First-principles data

vdW-DF-cx predicts that the Cu-Sn compound Cu<sub>4</sub>Sn (R-3m) has a net spin moment of 0.00 μB per atom.
AMSET without the carriers' screening of phonons (r2SCAN's bands fitted to HSE06's, with spin-orbit coupling) gives SnGeSeS (R3m) a S (AMSET, n<sub>e</sub> = 10¹⁹ cm⁻³, T = 900 K) of -199 μV K⁻¹ and a Fröhlich scattering rate for electrons in the pristine material at 900 K of 90.1 per ps.
linear response in r2SCAN gives TbRe4Ge2 (Cmmm) an electron-phonon coupling parameter λ<sub>el</sub>-ph of 0.88.
r2SCAN+U predicts that Rb<sub>5</sub>NiO<sub>4</sub> (rubidium nickel oxide) (Pbca) has an enthalpy of formation of -1.20 eV per atom.
r²SCAN gives LiMo3N4 (Pbcm) a net spin moment of 0.00 μB per atom.
r2SCAN+U with independent particles and r2SCAN+U's gap predicts that BiCrMoO<sub>6</sub> (bismuth chromium molybdenum oxide) (Pna2<sub>1</sub>) (gap: own, wavelength: 589, thickness: 500) has a polarization anisotropy of the absorption onset of 0.01 eV, a linear absorption coefficient at a wavelength of 589 nm of 14.23 per μm, a theoretical maximum solar cell efficiency for a film 500 nm thick of 21.2 % and a high-frequency dielectric constant ε<sub>∞</sub> in the independent-particle approximation of 7.67.
r²SCAN gives Mg<sub>3</sub>H<sub>4</sub>O (0001) (P3m1) (different surface termination) a γ<sub>surf</sub> of 0.04 J m⁻².
r²SCAN predicts that Ac<sub>2</sub>CuSbTe<sub>5</sub> (Pnma) (remark: without LO-TO splitting) has a highest optical phonon frequency at Γ of 186 cm^-1.